Computed values

Q: What does HSE06 ΔSCF on r2SCAN geometries give for a Ga atom (with a share of the trapped electrons; neighbours O at 1.86, 1.88 and 2.13 Å; nearest metal Ga at 2.58 Å; 1.56 Å from the defect) at an O vacancy holding one H (charge -1; as H on metal; the missing O was bonded to 1 In and 2 Ga; nearest metals Ga at 1.6 Å, Ga at 1.6 Å, In at 2.3 Å, In at 3.4 Å and Ga at 3.6 Å) in a-In-Ga-O (cation ratio In:Ga = 1:1) (remark: not checked against measurements; a learned potential made the glass; metals trap two of the electrons, and in HSE06 such forms are almost never as stable as charge +1; without the cell's charged background, about 0.2 eV higher per unit of positive charge)?
A: The Ga 2p core-level binding energy shift relative to the Ga average in the defect-free film is -0.28 eV.

Task: estimate the r2SCAN+rVV10 result for the band of the antisymmetric Si-C stretch of CH3 bonded to Si (mixed with the rock of CH3 bonded to Si; one mode per cell) at the reacting site before the step O-SiMe3* + InMe3 → O-InMe2* + SiMe4 (earlier: SiMe3(NMe2) binds at O-H and loses NMe2 as HNMe2) on SiO2(101) (α-cristobalite, 4.9 single silanols/nm²) (lateral cell size 1.6 nm²).
Answer: mean internuclear distance r of the bonds taking part in the stretch 1.860 Å and Cartesian spring constant between the bonded atoms along the internuclear axis 15.3 eV/Å²

Task: estimate the r2SCAN+rVV10 result for a free-standing (100) slab of cubic (Fm-3m) ZrO2 with 6 cation layers (adsorbate density 2 H2O/26 Å² on each face) (remark: not checked against measurements; the film left that phase as it relaxed, and what it became depends on the search; sensitive to the arrangement of H).
Answer: deviation of the cation interplanar spacing d_1,2 from its bulk value (planes indexed from the higher-vacuum-level surface) 0.4 %, deviation of the cation interplanar spacing d_2,3 from its bulk value (planes indexed from the higher-vacuum-level surface) 0.3 %, deviation of the cation interplanar spacing d_3,4 from its bulk value (planes indexed from the higher-vacuum-level surface) 0.6 %, deviation of the cation interplanar spacing d_4,5 from its bulk value (planes indexed from the higher-vacuum-level surface) 0.3 % and deviation of the cation interplanar spacing d_5,6 from its bulk value (planes indexed from the higher-vacuum-level surface) 0.4 %

Q: What does PBEsol ΔSCF on r2SCAN geometries give for a pair made of a La dopant on a Sr site and a vacant O site (LaSr–VO) in antiferrodistortive strontium titanate (charge +3, on the O site with 2 Ti at 1.96 Å and 4 Sr at 2.67 to 2.85 Å, atom: Sr with 12 O at 2.62 to 3.07 Å, 4.8 Å from the defect) (remark: such values missed their lab check, which had only other elements)?
A: The binding-energy shift of the Sr 3d photoemission peak from its position in the defect-free material is 0.07 eV.

Task: estimate the r2SCAN on r2SCAN+rVV10 geometries result for a surface Co atom (bonded to 7 Si, and to Nb of the adsorbate; 0.6 Å below the adsorbate-free surface's top heavy atom; one of 3 alike) beside reacted NbCl5 (split into Cl3Nb (on Co and Si) and 2 × Cl (on Si)) on clean CoSi2(111) with the surface stacking sequence Si/Co/Si (at a coverage of 0.91/nm²) (remark: other products may be lower).
Answer: initial-state Bader charge of Co (no core hole) -0.99 e, Bader charge of Co with the core hole (hole charge included) -0.72 e and spread of the Co 2p3/2 initial-state shifts across like atoms (highest minus lowest) 0.24 eV

Q: What does PBEsol on HSE06 geometries give for a pair made of a Sr dopant on a Hf site and Li in an interstitial position (Sr_{Hf}–Li_{i}) in baddeleyite-type hafnium oxide (charge 0, spin 1/2, about C1 symmetry, nucleus: O with 3 Hf at 2.03 to 2.13 Å, 2.77 Å from the atom with the most spin) (remark: this charge is never the stable one; the sign means little, as η is near 1)?
A: The ¹⁷O quadrupole coupling constant is -0.54 MHz.

Q: What does PBEsol ΔSCF on HSE06 geometries give for an O atom (bonded to 2 Si at 1.64 Å with an angle of 136°; 4.6 Å from the defect's centre; 4.1 Å into the amorphous SiO2 from the other interface) at an O vacancy (charge 0; 6.2 Å into the amorphous SiO2 from the interface) in a stack of monoclinic HfO2(001) on amorphous SiO2 (remark: atoms' shifts narrowly missed their lab check; one small model of the interface)?
A: The O 1s binding energy shift with respect to the same atom without the defect is -0.06 eV, the O 1s ΔBE, initial-state part (with defect minus without, same atom) is -0.06 eV and the final-state contribution to the O 1s core-level shift relative to the same atom without the defect is 0.00 eV.

Task: estimate the ωB97M-V//ωB97X-D3(BJ) result for the reaction of MoF5I with HI to form MoF4I2 and HF in the gas phase (remark: this method missed its lab check on activation energies).
Answer: activation enthalpy at 298 K relative to the separated reactants on the singlet surface 81.7 kJ mol⁻¹

Q: What does RPBE on rescaled rev-vdW-DF2 geometries give for oxygen interstitial in the subsurface region of PtSi(011) (Si-terminated) (axes b < a < c, 1.3 O atoms/nm², most stable site 2.37 to 4.73 Å deep) (remark: the same calculation in rev-vdW-DF2 missed its lab check on pure metals)?
A: The reaction energy for H2O(g) → O(absorbed) + H2(g) (negative if exothermic) is 2.13 eV.

Task: estimate the transition-state theory on r2SCAN+rVV10 result for the reaction Si-O + HBr → Si-Br + H-O of one molecule with one Si-O bond in amorphous Si40O70 cell representing SiOₓ at x = 1.75 (at one Si–O bond (1.63 Å) chosen for its low-lying transition state, where the attacked Si has 3 O and 1 Si neighbors and the leaving O has 2 Si neighbors and a bond angle of 129°) (remark: not checked against measurements; the glass is a bond-switching model; may be several orders of magnitude too high; the highest of 2 saddles; rough, as the saddle's unstable mode wasn't resolved; no tunnelling or back reaction).
Answer: log10 of the first-order rate constant in s⁻¹ at 25 °C for a molecule adjacent to the bond -7.5 and base-10 logarithm of the per-bond reaction rate in s⁻¹ under equilibrium with the gas phase (p = 1 bar, T = 25 °C) -7.9

Task: estimate the r²SCAN result for an O atom (bonded to 1 In, 1 Ga and 1 Zn; to 2 In, 1 Ga and 1 Zn without the defect; 2.98 Å from the defect) at an O vacancy (charge +2; the missing O was bonded to 2 In and 1 Zn; nearest metals Zn at 2.4 Å, Zn at 2.6 Å, In at 2.7 Å, In at 3.0 Å and In at 3.1 Å) in a-InGaZnO (In:Ga:Zn = 2:1:3) (remark: not checked against measurements; a learned potential made the glass; without the cell's charged background, about 0.2 eV higher per unit of positive charge; with the core hole its sign may differ).
Answer: initial-state O 1s core-level binding energy shift relative to the O average in the defect-free film -0.18 eV and initial-state ΔBE(O 1s) vs. the same atom without the defect -0.23 eV

Q: What does PBEsol on r2SCAN geometries give for manganese interstitial in amorphous Si3N4 (q = +3, E_F = E_g/2 above the VBM, average of the lowest-energy sites of all cells) (remark: not checked against measurements; a learned potential made the glass; charge or spin leaves the guest in some cells; the guest binds to a flaw of the glass in some cells; the glass settled further in some cells; this method may prefer other sites)?
A: The heat of solution relative to bulk Mn is 3.02 eV and the E_sol (ref. free Mn atom) is -1.53 eV.

Q: What does HSE06 on r2SCAN geometries give for an O atom (bonded to 2 Ga and 1 Zn; 2.79 Å from the defect) at an O vacancy (charge +2; the missing O was bonded to 2 Ga and 1 Zn; nearest metals Ga at 1.9 Å, Zn at 2.6 Å, Ga at 2.6 Å, Ga at 3.3 Å and Zn at 3.4 Å) in a-InGaZnO (In:Ga:Zn = 1:3:2) (remark: such values missed their lab check; a learned potential made the glass)?
A: The NQCC C_Q for ¹⁷O is 5.42 MHz.

Q: What does r2SCAN+rVV10 on r2SCAN geometries give for an extra Hf atom in amorphous HfO2 (charge +4, mean over cells) (remark: not checked against measurements; a learned potential made the glass; a lower path may be missing; the glass settles at the lowest site, which raises the barrier)?
A: The barrier to diffuse 10 Å from its lowest-energy site is 5.16 eV.

Q: What does HSE06 on r2SCAN geometries give for an In atom (with a share of the trapped electrons; neighbours O at 2.08, 2.14, 2.19, 2.29 and 2.43 Å; nearest metal Ga at 2.85 Å; 2.31 Å from the defect) at an O vacancy (charge 0; the missing O was bonded to 3 In and 1 Ga; nearest metals In at 1.5 Å, Ga at 1.8 Å, In at 2.3 Å, In at 2.4 Å and Zn at 3.0 Å) in a-InGaZnO (In:Ga:Zn = 3:1:2) (remark: such values missed their lab check, which had only other elements; a learned potential made the glass; it may ionize in a larger cell)?
A: The quadrupole coupling constant C_Q of ¹¹⁵In is 258 MHz and the EFG asymmetry parameter η is 0.43.

Q: What does transition-state theory on ωB97M-V//r2SCAN+rVV10 give for the reaction S-H* + AlMe3 → S-AlMe2* + CH4 (first ligand exchange) on Ge(100)-(2×1), with one SH and one H on each dimer, and every SH on the same side of the row (1.28 nm² cell) (remark: r2SCAN+rVV10 missed its lab check on barriers)?
A: The common logarithm of the barrier-crossing frequency per free site, in s⁻¹, from the gas at 1 Torr and 100 °C is -0.1, the common logarithm of the barrier-crossing frequency per free site, in s⁻¹, from the gas at 1 Torr and 200 °C is -0.3, the common logarithm of the barrier-crossing frequency per free site, in s⁻¹, from the gas at 1 Torr and 300 °C is -0.3, the common logarithm of the barrier-crossing frequency per free site, in s⁻¹, from the gas at 1 Torr and 400 °C is -0.3, the log10(k/s⁻¹) from the adsorbed state at 100 °C is 3.2 and the log10(k/s⁻¹) from the adsorbed state at 200 °C is 5.2.